Calculated properties

According to mBJ, Ga₃Al₂N₄P [Cm, No. 8] has a me* of 0.26 mₑ.
According to PBEsol, LiNbS₃ [R3c, No. 161] has a me* of 0.39 mₑ.
At the r2SCAN level, AgCu₂VSe₄ [P-42m, No. 111] (remark: doubtful) shows a me* of 2.03 mₑ.
At the optB88-vdW level, K2CaSnO4 [P2/m] shows a me* of 0.35 mₑ.